Calculated properties

According to CCSD(T)//ωB97X-D3(BJ), InCl<sub>3</sub> + SiCl<sub>3</sub> → InCl<sub>2</sub> + SiCl<sub>4</sub> (abstraction, gas phase) has a reaction enthalpy ΔH<sub>r</sub> (298 K) of -94.4 kJ/mol. According to r2SCAN-D4//PBE0-D3(BJ), the gas-phase reaction CdMe2 + H2O → CdMe(OH) + CH4 (remark: not checked against measurements) has a ΔrH(298 K) of -50.8 kJ/mol. According to ωB97M-V//ωB97X-D3(BJ), the gas-phase oxidative addition RhCp(CO) + H2 → RhH2Cp(CO) (remark: this method missed its lab check on transition metals' reaction enthalpies) has a reaction enthalpy ΔH<sub>r</sub> (298 K) of -154.1 kJ/mol, a Δ<sub>r</sub>G(100 °C, 1 bar) of -105.1 kJ/mol, a Δ<sub>r</sub>G(200 °C, 1 bar) of -91.6 kJ/mol, a Δ<sub>r</sub>G(300 °C, 1 bar) of -77.9 kJ/mol and a Δ<sub>r</sub>G(400 °C, 1 bar) of -64.1 kJ/mol. According to r2SCAN-D4//PBE0-D3(BJ), the gas-phase reaction SiMe3(NC4H8) + HF → SiMe2F(NC4H8) + CH4 (NC4H8: pyrrolidino) has a ΔrH(298 K) of -167.0 kJ/mol. At the ωB97M(2)//PBE0-D3(BJ) level, the gas-phase reaction CO → C + O (remark: not checked against measurements) shows a heat of reaction, ΔH, at 298 K of 1075.2 kJ/mol. According to PW6B95-D3(BJ)//ωB97X-D3(BJ), the gas-phase abstraction Ir(MeCp)(chd) + NH2 → Ir(cyclo[C(CH2)CHCHCHCH])(chd) + NH3 (chd: 1,3-cyclohexadiene) (remark: the same calculation in ωB97M-V missed its lab check on transition metals' reaction enthalpies) has a reaction enthalpy ΔH<sub>r</sub> (298 K) of -66.0 kJ/mol. According to ωB97M(2)//PBE0-D3(BJ), the gas-phase reaction GaMe2Cl + NH3 → GaMe2(NH2) + HCl (remark: not checked against measurements) has a ΔrH(298 K) of 82.9 kJ/mol. According to CCSD(T)//ωB97X-D3(BJ), the gas-phase reaction Al(CH3)3 + Si(OH)(NH2)3 → Al(OSi(NH2)3)(CH3)2 + CH4 (second reactant: a molecular model of a silanol on nitride; surface modeled: silicon nitride) (remark: not checked against measurements; the new group bends back onto the metal, which a surface may not allow) has a reaction enthalpy ΔH<sub>r</sub> (298 K) of -211.0 kJ/mol. According to ωB97M-V//PBE0-D3(BJ), the gas-phase reaction Rh(MeCp)(chd) + NH3 → Rh(NH2)(chd) + MeCpH (chd: 1,3-cyclohexadiene) (remark: not checked against measurements) has a ΔrH(298 K) of 206.5 kJ/mol, a free energy change ΔG for the reaction at 298 K, 1 bar of 193 kJ/mol, a free energy change ΔG for the reaction at 500 K, 1 bar of 182 kJ/mol and a free energy change ΔG for the reaction at 700 K, 1 bar of 172 kJ/mol. According to ωB97M(2)//PBE0-D3(BJ), the gas-phase reaction InH2(iPr) → InH3 + propene (remark: not checked against measurements) has a ΔrH(298 K) of 81.9 kJ/mol. At the PBE0-D3(BJ)//ωB97X-D3(BJ) level, the insertion reaction Ta(CH<sub>3</sub>)<sub>3</sub>Cl<sub>2</sub> + SiH<sub>2</sub> → Ta(SiH<sub>2</sub>Cl)(CH<sub>3</sub>)<sub>3</sub>Cl in the gas phase (remark: the same calculation in ωB97M-V missed its lab check on transition metals' reaction enthalpies; the bond is only partly broken in the product) shows a reaction enthalpy ΔH<sub>r</sub> (298 K) of -166.5 kJ/mol. According to PBE0-D3(BJ)//ωB97X-D3(BJ), the exchange reaction IrCl3(g) + BH3(g) → IrHCl2(g) + BH2Cl(g) (remark: not checked against measurements; strong spin-orbit coupling is left out) has a reaction enthalpy ΔH<sub>r</sub> (298 K) of -124.2 kJ/mol. According to ωB97M-V//PBE0-D3(BJ), the gas-phase reaction AlBrI2 → AlI2 + Br (remark: not checked against measurements) has a heat of reaction, ΔH, at 298 K of 395.3 kJ/mol. According to RPBE//PBE0-D3(BJ), the gas-phase reaction NbF5 → NbF4 + F (remark: not checked against measurements) has a heat of reaction, ΔH, at 298 K of 513.3 kJ/mol. According to r2SCAN-D4//PBE0-D3(BJ), the gas-phase reaction CH2CHCHCCCH2 → CH2CHCCCCH2 + H has a heat of reaction, ΔH, at 298 K of 343.9 kJ/mol. According to rev-vdW-DF2//PBE0-D3(BJ), the gas-phase reaction Al(C2H5)2(CH3) → AlH(C2H5)(CH3) + C2H4 (remark: the same calculation in ωB97M-V missed its lab check) has a heat of reaction, ΔH, at 298 K of 112.7 kJ/mol. At the PBE0-D3(BJ)//ωB97X-D3(BJ) level, the homogeneous gas-phase protolytic reaction between SiH<sub>2</sub>Cl<sub>2</sub> and (CH<sub>3</sub>)<sub>3</sub>CNH<sub>2</sub> producing SiHCl<sub>2</sub>NHC(CH<sub>3</sub>)<sub>3</sub> and H<sub>2</sub> shows a reaction enthalpy ΔH<sub>r</sub> (298 K) of -63.7 kJ/mol. At the PBE0-D3(BJ) level, the gas-phase reaction BiH2(SiMe3) → BiH + SiHMe3 (remark: not checked against measurements; spin-orbit coupling is treated only roughly) shows a ΔrH(298 K) of 52.0 kJ/mol and an entropy change of the reaction at 298 K and 1 bar of 122 J/(mol K). According to PW6B95-D3(BJ)//ωB97X-D3(BJ), the gas-phase abstraction Ru(EtCp)(dmpd) + CH3 → Ru(cyclo[C(CH2CH2)CHCHCHCH])(dmpd) + CH4 (dmpd: 2,4-dimethylpentadienyl) (remark: the same calculation in ωB97M-V missed its lab check on transition metals' reaction enthalpies) has a reaction enthalpy ΔH<sub>r</sub> (298 K) of 26.7 kJ/mol. At the r2SCAN-D4//ωB97X-D3(BJ) level, the gas-phase abstraction Ru(acac)2(CO)2 + H → Ru(CH3C(O)CHC(CH2)O)(acac)(CO)2 + H2 (acac: acetylacetonate) (remark: the same calculation in ωB97M-V missed its lab check on transition metals' reaction enthalpies) shows a reaction enthalpy ΔH<sub>r</sub> (298 K) of -56.6 kJ/mol. According to ωB97M-V//PBE0-D3(BJ), the gas-phase reaction Be(OiPr)2 → BeH(OiPr) + Me2CO (remark: not checked against measurements) has a ΔrH(298 K) of 181.9 kJ/mol, a free energy change ΔG for the reaction at 298 K, 1 bar of 131 kJ/mol, a free energy change ΔG for the reaction at 500 K, 1 bar of 95 kJ/mol and a free energy change ΔG for the reaction at 700 K, 1 bar of 59 kJ/mol. According to PBE0-D3(BJ)//ωB97X-D3(BJ), the insertion reaction Ga(CH<sub>3</sub>)<sub>3</sub> + SiH<sub>2</sub> → Ga(SiH<sub>2</sub>CH<sub>3</sub>)(CH<sub>3</sub>)<sub>2</sub> in the gas phase has a reaction enthalpy ΔH<sub>r</sub> (298 K) of -262.3 kJ/mol. According to ωB97M(2)//PBE0-D3(BJ), the gas-phase reaction Zr(CH3)2Cp2 → Zr(CH3)2Cp + Cp (remark: not checked against measurements) has a heat of reaction, ΔH, at 298 K of 446.7 kJ/mol. According to PBE0-D3(BJ), the gas-phase reaction CH3CH(OH)CH2NCH2 → CH3CH(CH2)OH + CH2N (remark: not checked against measurements) has a heat of reaction, ΔH, at 298 K of 309.4 kJ/mol and a Δ<sub>r</sub>S(298 K, 1 bar) of 191 J/(mol K). At the ωB97M-V//ωB97X-D3(BJ) level, the gas-phase ligand exchange Ir(acac)(CO)2 + SiH2I2 → IrI(CO)2 + SiH2IOC(CH3)(CHC(CH3)(O)) (acac: acetylacetonate) (remark: not checked against measurements) shows a reaction enthalpy ΔH<sub>r</sub> (298 K) of 64.3 kJ/mol, a Δ<sub>r</sub>G(100 °C, 1 bar) of 52.6 kJ/mol, a Δ<sub>r</sub>G(200 °C, 1 bar) of 49.6 kJ/mol, a Δ<sub>r</sub>G(300 °C, 1 bar) of 46.6 kJ/mol and a Δ<sub>r</sub>G(400 °C, 1 bar) of 43.7 kJ/mol. At the RPBE//PBE0-D3(BJ) level, the gas-phase reaction SiH3Br → SiH2Br + H (remark: not checked against measurements) shows a heat of reaction, ΔH, at 298 K of 347.0 kJ/mol. At the RPBE//PBE0-D3(BJ) level, the gas-phase reaction Sc(Me-amd)3 → Sc(Me-amd)2 + Me-amd (Me-amd: N,N'-dimethylacetamidinate) (remark: not checked against measurements) shows a heat of reaction, ΔH, at 298 K of 372.0 kJ/mol. According to ωB97M-V//PBE0-D3(BJ), the gas-phase reaction SiI3OCH(CH2N(CH3)2)(CH3) → SiIOCH(CH2N(CH3)2)(CH3) + I2 (remark: not checked against measurements) has a heat of reaction, ΔH, at 298 K of 208.2 kJ/mol. According to CCSD(T)//ωB97X-D3(BJ), the gas-phase ligand-exchange reaction MoF<sub>5</sub> + SiH<sub>2</sub>Cl<sub>2</sub> → MoClF<sub>4</sub> + SiH<sub>2</sub>ClF (remark: not checked against measurements) has a reaction enthalpy ΔH<sub>r</sub> (298 K) of -55.4 kJ/mol. At the ωB97M(2)//PBE0-D3(BJ) level, the gas-phase reaction Al(C2H5)2F → AlH(C2H5)F + C2H4 (remark: the same calculation in ωB97M-V missed its lab check) shows a heat of reaction, ΔH, at 298 K of 122.7 kJ/mol. According to PBE0-D3(BJ)//ωB97X-D3(BJ), the gas-phase protolysis SiCl4 + CH3CH(CH3)OH → SiCl3OCH(CH3)2 + HCl has a reaction enthalpy ΔH<sub>r</sub> (298 K) of -27.6 kJ/mol. According to PBE0-D3(BJ), the gas-phase reaction PtF3 → PtF2 + F (remark: not checked against measurements; spin-orbit coupling is treated only roughly) has a heat of reaction, ΔH, at 298 K of 218.7 kJ/mol and a Δ<sub>r</sub>S(298 K, 1 bar) of 101 J/(mol K).